r2SCAN+rVV10 predicts that FrCeAuS3 (Cmcm) has a hole effective mass along a of 0.79 m0, a hole effective mass along the c axis of 2.8 m0 and a hole mass along the b-axis of 6.7 m0.
r2SCAN predicts that monoclinic TlLuP2S6 (No. 4) has a hole eff. mass (5° from a) of 0.59 m0, a hole mass along the b-axis of 4.8 m0 and a m* of holes at 5° from the normal to (001) of 8.0 m0.
r2SCAN+rVV10 predicts that rhombohedral CsHgAl2Cl8 (No. 148) has a mh (∥ ab) of 12 m0 and a hole effective mass along the c axis of 31 m0.
r2SCAN predicts that trigonal Ba3SrNb2O9 (No. 164) has a mh (∥ ab) of 2.6 m0 and a hole effective mass along the c axis of 9.1 m0.
r2SCAN gives orthorhombic lanthanum rhodium oxide (LaRhO3) (No. 63) a hole effective mass along the c axis of 1.3 m0, a hole effective mass along a of 2.3 m0 and a hole mass along the b-axis of 8.4 m0.
r2SCAN+rVV10 gives tetragonal Cs2EuI2Cl2 (No. 139) a mh (∥ ab) of 9.7 m0.
r2SCAN predicts that nalipoite (NaLi2PO4) has a hole effective mass along a of 4.5 m0, a hole mass along the b-axis of 5.0 m0 and a hole effective mass along the c axis of 11 m0.
r2SCAN+rVV10 gives orthorhombic Ba2NdInS5 (No. 36) a hole mass along the b-axis of 0.52 m0, a hole effective mass along a of 3.1 m0 and a hole effective mass along the c axis of 3.5 m0.